DFT results

## rosiaite-type calcium metaantimonate
diffusion Monte Carlo on cohesion (with LDA's fixed nodes) results
DMC cohesive energy: 4.86 eV per atom

## ZnCdZr (space group #194)
r²SCAN results
volume: 19.1 Å³/atom

## Hg2AuTe2I (space group C2)
HSE06 results
calculated energy gap: 2.22 eV

## FeNbO₄ (iron orthoniobate) (space group #12)
r²SCAN+U results
mass density: 4.60 g/cm3
E_hull (compound itself excluded from the hull): -17 meV per atom